Calculated properties

ordered AuBr$_{0.75}$Cl$_{0.25}$ in Cmm2 / r²SCAN+rVV10 / CBM effective mass: 0.79 m₀
Pt$_{9}$Ti$_{2}$Ge in P4/mmm / r2SCAN / bare conduction-electron plasma energy E$_{p}$: 2.04 eV / unscreened plasma energy (minimum over polarisation directions): 1.80 eV / fraction of incident sunlight absorbed by an opaque specimen: 40 % / visible light transmittance of a 10 nm film: 9 % / hyperbolic bandwidth: 0.00 eV / average interband contribution to Im(ε) in the 800–2500 nm range: 40
Al$_{3}$Ir$_{2}$NiZr$_{2}$Hf in Amm2 / r2SCAN / DOS at the Fermi level (SOC included): 0.43 per eV per atom / E$_{coh}$ with spin-orbit coupling: 5.94 eV/atom
KMgH9C2O10 in P-1 / r2SCAN / elastic stiffness C11: 57.8 GPa / elastic stiffness C12: 31.3 GPa / elastic stiffness C13: 25.5 GPa / elastic stiffness C22: 90.1 GPa / elastic stiffness C23: 39.0 GPa / elastic stiffness C33: 53.2 GPa
ZnRh$_{6}$Cr$_{5}$ in Immm / r2SCAN / N(E$_{F}$): 0.92 per eV per atom
MgCaK$_{2}$F$_{6}$ in P4/mmm / r²SCAN shifted to the HSE06 gap / energy at which direct absorption first reaches 1 per micrometre: 8.99 eV / calculated absorption onset energy minus bandgap: 0.28 eV / energy at which direct absorption first reaches 10 per micrometre: 9.87 eV / direct optical absorption coefficient α at λ = 589 nm: 0.00 per μm / limiting efficiency of a 0.5-micrometre-thick solar cell based on the direct absorption spectrum: 0.0 %
UPa$_{3}$Cs$_{4}$Se$_{12}$ in Im-3m / r²SCAN+rVV10 / first-neighbor distance r(U–Se): 2.73 Å / first-neighbor distance r(Pa–Se): 2.74 Å / first-neighbor distance r(Cs–Se): 3.88 Å
TiKRb2Br6 in Pmmn, #59 / r²SCAN+U+rVV10 / enthalpy of formation: -1.8 eV/atom
In$_{21}$Pd$_{10}$Ce$_{4}$ in C2/m / r2SCAN / cerium 5d density of states at the Fermi energy per eV per cerium atom: 0.52 / cerium 4f density of states at the Fermi energy per eV per cerium atom: 0.41 / palladium 4d density of states at the Fermi energy per eV per palladium atom: 0.16 / indium 5s density of states at the Fermi energy per eV per indium atom: 0.050 / indium 5p density of states at the Fermi energy per eV per indium atom: 0.24
C$_{28}$H$_{32}$Cl$_{2}$MnN$_{8}$O$_{2}$ in P-1 / r²SCAN+rVV10 shifted to the HSE06 gap / refractive index at 589 nm for light polarized at 31° to a: 1.64 / refractive index n for 589 nm light polarised at 35° to the c axis: 1.69 / refractive index for 589 nm light polarised at an angle of 39° to the b-axis: 1.79
MnNpBr6 in R-3 / HSE06 / largest unsigned sphere-projected magnetic moment among manganese sites: 4.55 μ_B / largest unsigned sphere-projected magnetic moment among neptunium sites: 3.03 μ_B
Ru$_{4}$LuB$_{4}$ in I4$_{1}$/acd / r2SCAN / G: 110 GPa / E: 290 GPa / Poisson's ratio (μ): 0.32 / ρ: 10.1 g/cm³ / K: 262 GPa / universal anisotropic index: 0.05 [experiment: density 10.03 g/cm³ (measured density)]
NaEu(CO3)2 in Pmc21 / HSE06 / calculated minimum direct band gap: 2.27 eV
Pr5Co2B6 in R-3m / r2SCAN / praseodymium 5d density of states at the Fermi energy per eV per praseodymium atom: 0.36 / cobalt 3d density of states at the Fermi energy per eV per cobalt atom: 0.41 / boron 2p density of states at the Fermi energy per eV per boron atom: 0.075
BHSe in C2/m / r²SCAN+rVV10 shifted to the HSE06 gap / energy at which direct absorption first reaches 1 per micrometre: 3.63 eV / calculated absorption onset energy minus bandgap: 0.37 eV / energy at which direct absorption first reaches 10 per micrometre: 5.58 eV / direct optical absorption coefficient α at λ = 589 nm: 0.00 per μm / limiting efficiency of a 0.5-micrometre-thick solar cell based on the direct absorption spectrum: 0.9 %
NiCuZnGa in F-43m / r2SCAN / dip position in the reflection spectrum: 560 nm / reflectance at the dip: 28 %
Bi$_{3}$Ga$_{2}$Au$_{4}$ in C2/m / r2SCAN / C$_{abs}$/V of a small sphere in water (400–700 nm): 10 μm²/μm³ / C$_{abs}$/V of a small sphere in water (700–1350 nm): 2.7 μm²/μm³
SrIr2Zn9 in I41/amd / r2SCAN / N(E$_{F}$): 0.37 per eV per atom
RaMnS$_{2}$O$_{8}$ in C2/m / r²SCAN+U / separation of the two highest valence bands in the VBM spin channel: 0.08 eV
SnZnNbTi in Pmmm / r2SCAN / Re ε$_{r}$ at 633 nm wavelength: 0.79 / imaginary part of the dielectric function at 633 nm: 17
FePt6Zn5 in Immm / r2SCAN / average Bader charge of Fe: 0.92 e / average Bader charge of Pt: -0.70 e / average Bader charge of Zn: 0.66 e
FrCdP in P4/nmm / r²SCAN+rVV10 shifted to the HSE06 gap / refractive index n (λ → ∞): 2.92 / high-frequency dielectric constant: 8.53 / refractive index at 589 nm: 3.32 / static electronic birefringence: 0.253 / 589 nm birefringence: 0.100 / energy at which direct absorption first reaches 1 per micrometre: 1.14 eV
Sn$_{4}$Ca in Cmcm / r2SCAN / Re ε$_{r}$ at 633 nm wavelength: -23 / imaginary part of the dielectric function at 633 nm: 21
Sc$_{3}$BSe$_{6}$ in Cmc2$_{1}$ / r²SCAN with spin–orbit coupling / spin splitting ΔE$_{VB}$: 0.00 meV / spin-orbit-induced spin splitting in the conduction band: 0.00 meV
MnNa$_{2}$CsO$_{4}$ in I-42m / r²SCAN+U / first-neighbor distance r(Mn–O): 1.70 Å / first-neighbor distance r(Na–O): 2.37 Å / first-neighbor distance r(Cs–O): 2.94 Å
Ti$_{3}$Ge in I4/mmm / r2SCAN / elastic stiffness C11: 172 GPa / elastic stiffness C12: 125 GPa / elastic stiffness C13: 70.8 GPa / elastic stiffness C33: 205 GPa / elastic stiffness C44: 85.7 GPa / elastic stiffness C66: 122 GPa
CrKH$_{2}$F$_{6}$ in C2/c / r²SCAN+U / CBM effective mass: 37.00 m₀
ZnCu$_{2}$Zr in F-43m / r2SCAN / zirconium 4d density of states at the Fermi energy per eV per zirconium atom: 0.84 / copper 3d density of states at the Fermi energy per eV per copper atom: 0.11 / zinc 3d density of states at the Fermi energy per eV per zinc atom: 0.015
Rh$_{3}$YAs in I4mm / r2SCAN / G: 54.5 GPa / E: 147 GPa / Poisson's ratio (μ): 0.35 / ρ: 9.11 g/cm³ / K: 167 GPa / universal anisotropic index: 0.37
RbMnF$_{4}$·H$_{2}$O in C2/c / r²SCAN+U / enthalpy of formation: -2.3 eV/atom
AlCo$_{2}$La$_{6}$ in Immm / r2SCAN / net magnetization: 0.0 Bohr magnetons per atom
La8S in P-62m / r2SCAN / net magnetization: 0.0 Bohr magnetons per atom